formula, case, method, remark, result
amorphous GaZnO_x (Ga/Zn = 5/1), "O atom (bonded to 2 Ga and 1 Zn; 3.25 Å from the defect) at interstitial H (charge +1; as a hydroxyl; nearest metals Ga at 2.5 Å, Ga at 2.6 Å, Ga at 3.1 Å, Ga at 3.4 Å and Ga at 3.5 Å)", DFT (r2SCAN), "not checked against measurements; a learned potential made the glass; without the cell's charged background, about 0.2 eV higher per unit of positive charge; with the core hole its sign may differ", "initial-state O 1s binding energy relative to the average for oxygen in the defect-free film 0.12 eV; O 1s binding energy shift without final-state effects, relative to the same atom in the absence of the defect 0.15 eV"
"adsorbed Rh(CH2CHCH2)(CO)2 on RhAl(110) (mixed Al/Rh termination, C2H5 precoverage 4.0 nm⁻²)", 1.01 nm² cell, optB88-vdW//rev-vdW-DF2, "the same calculation in rev-vdW-DF2 missed its lab check on clean surfaces; the layer rearranges into a higher form than its reference, and a lower one may exist", adsorption energy E_ads (negative = bound) -2.27 eV; adsorption energy penalty vs. the clean surface (positive = weaker binding) 0.62 eV